Simulation summary

CoScCrO₄ (Imma) (start: r²SCAN) was studied in spin-polarised G0W0@r²SCAN, where its energy of the lowest unoccupied d state above the CBM (G0W0 from r2SCAN) equals 0.00 eV.